r2SCAN gives bismuth substituting for tellurium in NaInSeTe (space group No. 9) (1 in every 8 substituted) a net spin magnetic moment per cell of 0.998 Bohr magnetons and a largest on-site spin moment of 0.341 Bohr magnetons. PBEsol gives Mn2Fe2Pt4Ni5 (space group No. 8) a DOS within ~0.4 eV of EF of 0.954 states/eV per atom, a spin polarization ratio near the Fermi energy of -12.48 %, a largest on-site spin moment of 3.274 Bohr magnetons and an enthalpy of mixing ΔH_mix from the I4/m end members Fe4Pt4Ni5 and Mn4Pt4Ni5 of -0.301 meV per atom. HSE06 predicts that the (11-20) surface of RhCo2Ni (space group P3m1) (5.1 Å film) (remark: doubtful: it includes the strain energy of another functional's geometry) has a surface energy σ of 1.9 J/m^2. PBEsol gives BeHgS2 (space group No. 31) a transverse sound velocity vt of the polycrystalline aggregate of 2.307 km s⁻¹ and a Debye temperature from elastic wave velocities of 288.8 K. HSE06 predicts that the (100) surface plane of Pt4Ni3Ga (space group No. 139) (thickness t = 9.6 Å) (remark: doubtful: the cells may be in different spin or electronic states, so their differences needn't come from the stated change) has a net spin moment of 0.5 μB per atom. PBEsol predicts that arsenic substituting for germanium (site 1 of 11) in ordered Ge0.6875Si0.3125 (space group No. 1) (1 in every 44 substituted) (remark: doubtful) has a substitution energy of 0.5 eV. HISS predicts that the (001) surface of In2GaAlSe6 (space group C2/c) (5.3 Å film) has a valence band maximum below the vacuum level of 6.5 eV. r2SCAN predicts that In2GaP2As (space group No. 164) has a DOS within ~0.4 eV of EF of 0.430 states/eV per atom.